First-principles data

Task: estimate the GGA-PBEsol result for AgInGa4S4Se4 (space group P-42m) (+0.75% shear strain between [110] and [001]).
Answer: energy relative to the unstrained cell 0.080 meV/atom and shear stress 0.143 GPa

Q: What does GGA-PBEsol give for Sr3Ga3Ge2SbO14 (space group P321) (+3% biaxial strain in the (0001) plane)?
A: The energy relative to the unstrained cell is 11.39 meV/atom and the mean in-plane stress, positive in tension is 4.328 GPa.

Task: estimate the r²SCAN result for L12 Au₃Cu (under uniaxial strain of -4.5% in the [111] direction, other dimensions fixed).
Answer: energy relative to the unstrained cell 22.57 meV/atom and uniaxial stress, positive in tension -11.26 GPa

Q: What does rev-vdW-DF2 give for monoclinic indium(II) selenide (applied [010]–[100] shear of +3.38%)?
A: The energy relative to the unstrained cell is 2.142 meV/atom and the shear stress is 0.757 GPa.

Task: estimate the r2SCAN+rVV10 result for rhombohedral CdZnIn₄O₈ (space group R3m, no. 160) (+1.6% (0001) biaxial strain, out-of-plane dimension fixed).
Answer: energy relative to the unstrained cell 7.609 meV/atom and mean in-plane stress, positive in tension 5.596 GPa

Task: estimate the r²SCAN result for tetragonal AcSBr (space group P4/nmm, no. 129) (+1.2% [001] uniaxial strain).
Answer: energy relative to the unstrained cell 1.093 meV/atom and uniaxial stress, positive in tension 0.904 GPa

Q: What does GGA-PBEsol give for trigonal InGa₅As₆ (space group P31m, no. 157) (-1.5% [112̄0] uniaxial strain)?
A: The energy relative to the unstrained cell is 1.745 meV/atom and the uniaxial stress, positive in tension is -1.582 GPa.

Q: What does BEEF-vdW give for trigonal Pb₂SnSSe₂ (space group P3̄m1, no. 164) ((101̄0) plane strained biaxially by -1%)?
A: The energy relative to the unstrained cell is 1.532 meV/atom and the mean in-plane stress, positive in tension is -0.823 GPa.

Task: estimate the PET-OMAD-S+D3(BJ) (machine-learned potential) result for tetragonal Al₃AsSb₂ (space group I4̄m2, no. 119) ((001) plane strained biaxially by -2.4%).
Answer: energy relative to the unstrained cell 7.950 meV/atom and mean in-plane stress, positive in tension -2.053 GPa

Q: What does DFT-LDA give for trigonal Sn₃S₂Se₄ (space group P3̄m1, no. 164) ((0001) plane strained biaxially by +1.5%) (remark: doubtful: it relaxed to a cell whose proportions differ from the given one's by over 8%)?
A: The energy relative to the unstrained cell is 3.924 meV/atom and the mean in-plane stress, positive in tension is 1.734 GPa.

Task: estimate the PET-OMat-S+D3(BJ) (machine-learned potential) result for trigonal ScIn₂N₃ (space group P3̄m1, no. 164) ((0001) plane strained biaxially by -1%).
Answer: energy relative to the unstrained cell 3.113 meV/atom and mean in-plane stress, positive in tension -4.143 GPa

Q: What does PET-MAD-S 1.6 (machine-learned potential) give for delafossite silver aluminium oxide (space group R3̄m, no. 166) ((101̄0) plane strained biaxially by -1.5%)?
A: The energy relative to the unstrained cell is 6.550 meV/atom and the mean in-plane stress, positive in tension is -6.598 GPa.